Simulation summary

LDA predicts that a two-dimensional (2D) nanosheet of Cl1 Cr1 S1 (double layer, interlayer rotation 180°, Cl at the Cr top site) (remark: doubtful) has an E_vac − E_CBM of 5.71 eV.
rev-vdW-DF2 predicts that a two-dimensional (2D) nanosheet of At2 Pb1 (bilayer, 0° twist, At atop Pb) has an E_vac − E_CBM of 4.13 eV.
r²SCAN predicts that a sheet of MgSnSi2O6 (remark: doubtful) has an E_vac − E_CBM of 0.56 eV.
LDA predicts that a sheet of BSe has an E_vac − E_CBM of 3.28 eV.
HSE06+D3 gives a two-dimensional (2D) nanosheet of Br1 Lu1 O1 an E_vac − E_CBM of 2.83 eV.
HSE06+D3 gives a sheet of Sc2Se3 (two layers, parallel, Se over a deeper Se) an E_vac − E_CBM of 4.68 eV.
rVV10 predicts that a two-dimensional (2D) nanosheet of Ga2 Mg2 S5 has an E_vac − E_CBM of 4.48 eV.
r2SCAN+rVV10 gives a two-dimensional (2D) nanosheet of At2 Sn1 (parallel bilayer, At-on-At stacking) an E_vac − E_CBM of 3.80 eV.
vdW-DF-cx predicts that a two-dimensional (2D) nanosheet of F1 I2 La1 (double layer, interlayer rotation 180°, I at the La top site) has an E_vac − E_CBM of 3.87 eV.
r2SCAN+rVV10 gives a two-dimensional (2D) nanosheet of Ca1 Cl1 S1 Tl1 (bilayer, 0° twist, Tl atop Ca) (remark: doubtful) an E_vac − E_CBM of 5.94 eV.
sX-LDA gives a two-dimensional (2D) nanosheet of Bi2 Pb2 S5 (double layer, interlayer rotation 180°, S–S eclipsed across the interface) (remark: doubtful: the run may have ended in a false, metastable or unconverged electronic or spin state) an E_vac − E_CBM of 5.50 eV.